Computed values

| Compound | Symmetry | Case | Functional | Remark | Result |
|---|---|---|---|---|---|
| trigonal Fe<sub>2</sub>Co<sub>3</sub>Ga | P-3m1, no. 164 | - | DFT-r2SCAN | - | energy of formation -0.25 eV per atom |
| La4AuTe3 | Pm-3m | - | r2SCAN+rVV10 | - | volume 32.9 Å³ per atom |
| CaAl2Se4 | Cccm | - | r2SCAN+rVV10 | - | net moment 0.00 μB per atom |
| orthorhombic Cu<sub>2</sub>ZnIn<sub>2</sub>S<sub>5</sub> | C222<sub>1</sub>, no. 20 | - | DFT-HSE06 | - | theoretical band gap 1.48 eV |
| monoclinic Cu<sub>4</sub>Al<sub>4</sub>(TeO<sub>4</sub>)(SO<sub>4</sub>)<sub>7</sub> | Cm, no. 8 | - | r2SCANh | - | theoretical band gap with spin-orbit coupling 2.03 eV; density 3.32 g/cm³; energy above competing phases 91 meV/atom |
| cubic WMo<sub>3</sub> | Fm-3m, no. 225 | - | DFT-r2SCAN | - | volume 15.7 Å³ per atom |
| orthorhombic Sb<sub>2</sub>SiO<sub>5</sub> | Cmc2<sub>1</sub>, no. 36 | - | DFT-HSE06 | - | theoretical band gap 4.37 eV |
| Sc4SbTe3 | I4/mmm | - | r2SCAN+rVV10 | - | density 5.63 g/cm³; energy above competing phases 51 meV/atom; cohesive energy 4.64 eV/atom; states at Fermi level 0.57 per eV per atom |
| (1 0 0)-oriented tetragonal Ti<sub>2</sub>AuBe<sub>2</sub> surface | P4/mbm, no. 127 | - | DFT-PBEsol | - | surface energy 2.69 J/m² |
| monoclinic CaPdO<sub>2</sub> | C2/m, no. 12 | - | DFT-r2SCAN | - | theoretical band gap 1.17 eV |
| Mn3CoSi4 | R3 | j: 0.95, double counting: fixed, kelvin: 600 | r2SCAN+DMFT at 600 K with J = 0.95 eV and a fixed double counting, paramagnetic | - | paramagnet's gap by DMFT 0.0 eV; largest instantaneous local moment along one axis by DMFT 2.00 μB |
| (1 1 2)-oriented tetragonal Be<sub>2</sub>SnGeP<sub>4</sub> surface | I-4, no. 82 | - | r2SCAN+rVV10 | may be polar | surface energy 1.27 J/m² |
| (0 0 1)-oriented tetragonal tristrontium aluminate surface | I4/mmm, no. 139 | - | DD-RSH-CAM, as a correction to r2SCAN+rVV10 | - | ionisation energy by DD-RSH-CAM 5.51 eV; electron affinity by DD-RSH-CAM 0.17 eV |
| Na4Ti5O12 | P-3 | - | DFT-r2SCAN | - | energy of formation -2.98 eV per atom |
| orthorhombic Cr<sub>2</sub>TiO<sub>5</sub> | Cmcm, no. 63 | - | DFT-HSE06 | - | theoretical least direct gap 3.44 eV; density 4.41 g/cm³; energy above competing phases 34 meV/atom |
| monoclinic FeCo<sub>4</sub>Ni<sub>8</sub> | C2/m, no. 12 | neutral V<sub>Ni</sub>, Ni-rich regime | DFT-r2SCAN | - | defect formation energy 1.65 eV |